Computed values

Tb2Ni2In (Cmmm)
functional: anisotropic Eliashberg theory in r2SCAN
superconducting temperature by anisotropic Eliashberg theory in r2SCAN, with any correction for spin-orbit coupling: 0.0 K

Zr3Ru4In (Im-3m), spin-orbit: if heavy
functional: anisotropic Eliashberg theory in r2SCAN
superconducting temperature by anisotropic Eliashberg theory in r2SCAN, with any correction for spin-orbit coupling: 0.0 K

YCu2 (Imma)
functional: anisotropic Eliashberg theory in r2SCAN
superconducting temperature by anisotropic Eliashberg theory in r2SCAN, with any correction for spin-orbit coupling: 0.8 K

AlB2-type ScB2
functional: anisotropic Eliashberg theory in r2SCAN
superconducting temperature by anisotropic Eliashberg theory in r2SCAN, with any correction for spin-orbit coupling: 0.2 K

B1 LaSe
functional: anisotropic Eliashberg theory in r2SCAN
superconducting temperature by anisotropic Eliashberg theory in r2SCAN, with any correction for spin-orbit coupling: 0.7 K

Mo3Al2Si4 (C2)
functional: anisotropic Eliashberg theory in r2SCAN
superconducting temperature by anisotropic Eliashberg theory in r2SCAN, with any correction for spin-orbit coupling: 0.9 K

Li10BaMg2 (Fmmm)
functional: anisotropic Eliashberg theory in r2SCAN
superconducting temperature by anisotropic Eliashberg theory in r2SCAN, with any correction for spin-orbit coupling: 0.2 K

Ti3GeN (Cmcm)
functional: anisotropic Eliashberg theory in r2SCAN
superconducting temperature by anisotropic Eliashberg theory in r2SCAN, with any correction for spin-orbit coupling: 0.1 K

Sc3TiN4 (Cmmm), spin-orbit: if heavy
functional: anisotropic Eliashberg theory in r2SCAN
superconducting temperature by anisotropic Eliashberg theory in r2SCAN, with any correction for spin-orbit coupling: 1.3 K

Pd3S2 (R32)
functional: anisotropic Eliashberg theory in r2SCAN
superconducting temperature by anisotropic Eliashberg theory in r2SCAN, with any correction for spin-orbit coupling: 0.0 K

Zr2TiC3 (P-3m1)
functional: anisotropic Eliashberg theory in r2SCAN
superconducting temperature by anisotropic Eliashberg theory in r2SCAN, with any correction for spin-orbit coupling: 0.0 K

ScZr6N8 (Fm-3m)
functional: anisotropic Eliashberg theory in r2SCAN
superconducting temperature by anisotropic Eliashberg theory in r2SCAN, with any correction for spin-orbit coupling: 1.9 K

Ba4O3 (R-3m)
functional: anisotropic Eliashberg theory in r2SCAN
superconducting temperature by anisotropic Eliashberg theory in r2SCAN, with any correction for spin-orbit coupling: 0.1 K

CaZnGe2 (P-3m1), spin-orbit: if heavy
functional: anisotropic Eliashberg theory in r2SCAN
superconducting temperature by anisotropic Eliashberg theory in r2SCAN, with any correction for spin-orbit coupling: 0.3 K

LaRuSi3 (I4mm)
functional: anisotropic Eliashberg theory in r2SCAN
superconducting temperature by anisotropic Eliashberg theory in r2SCAN, with any correction for spin-orbit coupling: 1.3 K

AgSe2 (Pnnm)
functional: anisotropic Eliashberg theory in r2SCAN
superconducting temperature by anisotropic Eliashberg theory in r2SCAN, with any correction for spin-orbit coupling: 1.2 K